First-principles data

Calculations on an O atom (neighbours Ga at 1.97 Å (which has 5 O), Zn at 2.01 Å (4 O), Zn at 2.09 Å (4 O), In at 2.25 Å (5 O); 2.48 Å from the defect) at an O vacancy holding one H (charge +1; as H on metal; the missing O was bonded to 1 In, 1 Ga and 2 Zn; nearest metals Zn at 1.7 Å, Zn at 1.8 Å, Ga at 2.1 Å, In at 3.0 Å and Zn at 3.2 Å) in a-InGaZnO₄ (cooling rate 3 K/ps) with HSE06 on r2SCAN geometries (remark: such values missed their lab check; a learned potential made the glass; includes a lasting rearrangement of the glass) yield an oxygen-17 quadrupolar coupling C_Q of -3.45 MHz and a η (EFG) of 0.88.
Calculations on the gas-phase dissociation ZnMe(OMe) → Zn(OMe) + CH3 with CCSD(T)//ωB97X-D3(BJ) (remark: not checked against measurements) yield a bond dissociation energy at 0 K of 3.31 eV.
Calculations on wurtzite GaN with Ca on 25% of the cation sites and Ta on 12.5% of the cation sites (stress-free, one quasi-random Ga30Ca12Ta6N48 cell) with PBEsol (remark: the same calculation in r2SCAN+rVV10 missed its lab check) yield an in-plane optical dielectric constant (perpendicular to c) of 6.42 and an optical dielectric constant along the c-axis of 6.42.
With optB88-vdW//r2SCAN+rVV10, we obtain for the reaction C4H10O3P* + H2O → BuPO3H2 + OH* at a full inhibitor layer of butylphosphonic acid (bound by BuPO3H2 → PC4H10O3* + ½ H2; 5.7 per nm²) on Ru(0001) (clean surface) (slab cell with a surface area of 1.57 nm²) (remark: r2SCAN+rVV10 missed its lab check on layers' densities and losses; a higher saddle may lie on the way; a lower path may exist; includes a rearrangement of the surface) an activation barrier relative to the adsorbed state of 1.76 eV.